Calculated properties

crystal & case & theory & remark & quadrupole coupling C_Q of ¹⁷O [MHz] \\
\hline
amorphous InGaZnO4 of low density (5.24 g/cm³) & O atom (bonded to 2 In and 1 Ga; 3.48 Å from the defect) at interstitial H (charge -1; as H on metal; nearest metals Zn at 1.6 Å, Zn at 1.7 Å, Ga at 3.0 Å, In at 3.1 Å and Zn at 3.1 Å) & LAK on r²SCAN geometries & such values missed their lab check; a learned potential made the glass; usually not the lowest form at this charge; includes a lasting rearrangement of the glass & 4.28 \\